CAM-B3LYP run on SrZrO3 (Pnma), +2.4% uniaxial strain along [100], other dimensions held finished: computed E_g^dir = 8.504 eV, strain energy E_s = 6.815 meV atom⁻¹, uniaxial stress (+ tensile, − compressive) = 6.449 GPa